Within Boltzmann equation in PET-MAD, on a structure that the potential relaxed and DFT didn't, SrY3BiSi3O13 [P21] (temperature: 300) is found to have an off-diagonal fraction κOD/κL at 300 K (phonon Boltzmann transport, MLFF) of 60.12 %, a four-phonon scattering rate normalized to the total rate for heat-carrying phonons at 300 K (BTE with MLP force constants) of 9.9 %, a thermal-conductivity-weighted median phonon mean free path at 300 K from the BTE with a machine-learning interatomic potential of 2.1 nm, an aa component of the lattice thermal conductivity tensor at 300 K (phonon Boltzmann equation, ML interatomic potential) of 1.04 W m⁻¹ K⁻¹, a MLIP-based phonon thermal conductivity in the b direction at 300 K from Boltzmann transport theory of 1.01 W m⁻¹ K⁻¹ and a κL along c at 300 K (MLIP-BTE) of 1.08 W m⁻¹ K⁻¹. MoO2Cl2 [#9] was studied in r2SCAN with independent particles and HSE06's gap, where absorption reaches 1 per μm (remark: by direct transitions alone, 0.22 eV above the indirect gap), where its E(α = 1 μm⁻¹) equals 3.49 eV. Ba16ScGa7Nb8O48 [#225] was studied in r2SCAN with the gap of HSE06, with independent particles, where its imaginary refractive index k of the film at 193 nm equals 1.18 and its film n at 193 nm equals 2.13. Rh4NbV3O16 [#1] was studied in r2SCAN+U, where its net magnetization equals 0.00 Bohr magnetons per atom. Within r2SCAN meta-GGA, KNbO2 [#187] is found to have a ΔEf of -2.33 eV/atom. a (22-1)-oriented Cs2TlAs3P4 surface [#9] was studied in r2SCAN+rVV10, where its specific surface energy equals 0.24 J m-2. LiTiO(AsO4) [C2/c] was studied in G0W0@r2SCAN, where its theoretical direct–fundamental quasiparticle gap difference (G₀W₀, electron–hole interaction neglected) equals 0.00 eV. Within r2SCAN meta-GGA, BiReO4 [#63] is found to have a ρ_calc of 9.57 g/cm^3, a signed distance to the hull of all other phases (positive above) of 3 meV/atom, an atomisation energy per atom of 5.11 eV/atom and a DOS(EF) of 0.17 per eV per atom. Within r2SCAN meta-GGA, SmGaS3 [#62] is found to have a cell volume per atom of 21.5 Å³/atom. Within r2SCAN meta-GGA, the (10-11) surface of Sc3BeB3S [P3m1] is found to have a specific surface energy of 1.70 J m-2. ordered W0.5Mo0.5B4 [#187] was studied in r2SCAN meta-GGA, where its K0 equals 297 GPa. MgZn2O3 [Cmc21] was studied in HSE06 hybrid DFT, where its net magnetization equals 0.00 Bohr magnetons per atom.